Simulation summary

Crystal, Space group, Case, Method, Remark, Isotropic hyperfine coupling constant of ¹⁷⁷Hf [MHz], Axial part (A∥ − A_iso)/2 of the ¹⁷⁷Hf hyperfine tensor [MHz]
monoclinic HfO2, P21/c, "Rh on Hf's site, charge 0, spin 1/2, about C1 symmetry, nucleus: Hf with 7 O at 2.04 to 2.25 Å, 3.85 Å from the atom with the most spin", HSE06, hardly checked against measurements for such a metal; the isotropic part lacks core polarization, 5.20, 1.12